Computed values

Within EAM (force field), Al12Ag3Au [Im-3m] (remark: doubtful: the cell and its end members may not have kept one structure) is found to have an energy of mixing from Al3Ag and Al3Au in the Pm-3m structure of -2.000 meV/atom. Within WC, Al12AgAu3 [Im-3m] (remark: doubtful: it includes the strain energy of another functional's geometry) is found to have an energy of mixing from Al3Ag and Al3Au in the Pm-3m structure of 1.823 meV/atom.